| crystal | symmetry | case | functional | remark | result | measured |
|---|---|---|---|---|---|---|
| Cd2ZnS2Te | P3m1 | -0.75% uniaxial strain along [1-100] | r2SCAN | - | lattice constant a 4.164 Å; lattice constant c 10.48 Å; density 5.059 g/cm³; mean distance to the nearest neighbour 2.528 Å; shortest distance from S to its first shell of neighbours 2.477 Å; longest distance from S to its first shell of neighbours 2.557 Å | - |
| tetragonal CaTiIrAl | P4/nmm, No. 129 | - | TASK | doubtful | density of states within about 0.4 eV of the Fermi level 0.288 states/eV per atom | - |
| tetragonal ordered TiCoCuGa$_{0.5}$Al$_{0.5}$ | P$\bar{4}$m2, No. 115 | - | r2SCAN | - | density of states within about 0.2 eV of the Fermi level 0.867 states/eV per atom | - |
| monoclinic Cu$_{8}$Ag$_{3}$ | C2/m, No. 12 | - | SevenNet-0 (machine-learned potential) | without LO-TO splitting | highest zone-center phonon 204 cm-1 | - |
| hexagonal TaW$_{4}$ZrN$_{6}$ | P$\bar{6}$m2, No. 187 | - | MACE-MPA-0 (machine-learned potential) | - | formation energy -0.56 eV/atom | - |
| BaNa2GeSSe3 | Cm | +1% biaxial strain in the (001) plane | HSE06 | - | lattice constant a 8.150 Å; lattice constant b 10.90 Å; lattice constant c 6.424 Å; density 3.921 g/cm³; mean distance to the nearest neighbour 2.538 Å; shortest distance from Se to its first shell of neighbours 2.356 Å | - |
| C2H6IAs | Pbca | - | optB88-vdW | - | formation energy -0.20 eV/atom | - |
| monoclinic ordered Ba$_{1.5}$Sr$_{0.5}$ZnO$_{3}$ | C2, No. 5 | - | HSE06 | - | calculated band gap 2.26 eV | - |
| Nb3ZrBi2P2 | P3m1 | - | PET-OMat-S (machine-learned potential) | - | shear modulus (Hill average) 50.33 GPa; Young's modulus (Hill average) 132.2 GPa; elastic constant C11 164.6 GPa; elastic constant C12 92.28 GPa; elastic constant C13 93.33 GPa; elastic constant C33 179.3 GPa | - |
| orthorhombic VOH$_{3}$ | Aem2, No. 39 | - | rev-vdW-DF2 | - | volume 11.0 Å³/atom | - |
| tetragonal ScTiFe$_{2}$C | P4/mmm, No. 123 | in the unit cell of ScMnFe$_{2}$C | LDA | - | magnetic moment 0.00 μB/atom | - |
| monoclinic ordered Zn$_{0.8}$Hg$_{0.2}$S$_{0.8}$Te$_{0.2}$ | Cm, No. 8 | - | PBEsol | - | formation energy -0.58 eV/atom | - |
| orthorhombic ordered Ti$_{2}$PdSi$_{1.5}$Ge$_{0.5}$ | Amm2, No. 38 | - | PBEsol+DMFT | - | calculated band gap 0.00 eV | - |
| tetragonal PbMoF$_{6}$ | I4/m, No. 87 | - | r2SCAN | - | lattice constant c 8.803 Å; density 4.216 g/cm³; mean distance to the nearest neighbour 2.013 Å | - |
| tetragonal carbon ditelluride | P4$_{2}$/mnm, No. 136 | pressure: 1 GPa | B3PW91 | - | calculated band gap 1.52 eV | - |
| tetragonal PdRuSi$_{2}$ | P4mm, No. 99 | - | HSE06 | - | calculated band gap 0.00 eV | - |
| rhombohedral ordered Mg$_{0.25}$Cd$_{0.25}$Hg$_{0.5}$Te | R3m, No. 160 | - | PBEsol | - | lowest optical phonon at the zone centre (negative if imaginary) 17.87 cm⁻¹ | - |
| 211 MAX phase vanadium aluminium carbide | - | under biaxial strain of +2.25% in the (10$\bar{1}$0) plane | r2SCAN | - | calculated band gap 0.00 eV | unstrained V2AlC (MAX phase, P63/mmc): band gap 0 eV (a metal, no gap) |
| monoclinic Ti$_{2}$NbWCo$_{4}$Al$_{4}$ | Cm, No. 8 | - | SevenNet-l3i5 (machine-learned potential) | - | volume 13.8 Å³/atom | - |
| rhombohedral B$_{5}$PAs$_{4}$ | R3m, No. 160 | - | r2SCAN-L | - | electron effective mass 0.32 m_e | - |
| rhombohedral Ru$_{4}$GaGe$_{3}$ | R3, No. 146 | - | TM | - | density of states within about 0.2 eV of the Fermi level 0.494 states/eV per atom | - |
| Co2Ag | I4/mmm | - | HSE06 | doubtful: it includes the strain energy of another functional's geometry | formation energy 0.23 eV/atom | - |
| monoclinic Cd$_{3}$Sn$_{2}$Se$_{2}$Te$_{3}$ | C2/m, No. 12 | under biaxial strain of -0.75% in the (001) plane | r2SCAN+SOC | - | density of states within about 0.2 eV of the Fermi level 0.092 states/eV per atom | - |
| trigonal ordered Mg$_{0.5}$Zn$_{1.5}$BeTe$_{3}$ | P3m1, No. 156 | - | SevenNet-l3i5 (machine-learned potential) | - | formation energy -0.46 eV/atom | - |